At the r²SCAN on r²SCAN+rVV10 geometries level, the adsorbed product of the step N-H* + N-AlEt2* → (N)2AlEt* + C2H6 (earlier: AlEt3 monomer binds at N-H and loses Et as C2H6) on AlN(10-10) fully covered with Al-NH2 and N-H groups (one NH2 per top Al, one H per top N) (coverage = 1.08/nm2) (remark: the product may have lower forms) shows an adsorbate-induced vacuum level shift relative to the adsorbate-free surface of 0.09 eV.
According to r²SCAN+rVV10, HfO2 (polar orthorhombic Pca2₁) doped with Pr on 6.25% of the cation sublattice and charge-balanced by vacancies on 1.56% of O sites (zero stress, one Hf30Pr2O63 special quasirandom structure (SQS)) has a CN_eff(Pr) of 6.5, an average bond distance of Pr to its bonded neighbors of 2.358 Å, a CN_eff(Hf) of 6.6, an average bond distance of Hf to its bonded neighbors of 2.129 Å, a CN_eff(O) of 3.3 and an average bond distance of O to its bonded neighbors of 2.134 Å.
At the r²SCAN with HSE06 band edges level, the hydrogen interstitial (H_i) in rhombohedral BTO (remark: a lower state may be missing; a further charge may be stable; not checked against measurements) shows a highest thermodynamically stable charge state of 1 e and a lower limit of the stable charge states of 0.00 e.
At the optB88-vdW//rev-vdW-DF2 level, CH3CH(CH3)CH3 on CsCl-structured RuSi(110), mixed Ru/Si termination (remark: the same calculation in rev-vdW-DF2 missed its lab check on binding energies) shows a harmonic-oscillator adsorption free energy at 10 Pa, 200 °C of 0.54 eV, a harmonic-oscillator adsorption free energy at 10 Pa, 300 °C of 0.77 eV and a harmonic-oscillator adsorption free energy at 10 Pa, 400 °C of 0.99 eV.